- perovskite BaTiO$_3$:Al,Nb (1 Al_Ti + 1 Nb_Ti per 8 f.u.), lowest arrangement found, stress-free, space group Cm: r2SCAN+rVV10 (remark: not checked against measurements) mean Al–X distance (X = bonded atom) 1.999 Å, d$_{min}$ of Al bonds 1.986 Å, Al effective coordination number 6, maximum aluminum offset with respect to its site in the ideal structure 0.05 Å, maximum oxygen offset with respect to its site in the ideal structure 0.05 Å